Computed values

We ran HSE06 on H as an interstitial at the interface of Ti5Si3(10-11) on Si(001) (1.69×10¹⁴ per cm²) (remark: an idealized interface; the same calculation in r2SCAN failed its lab check) and found that its n-SBH shift relative to the undoped interface is -0.02 eV.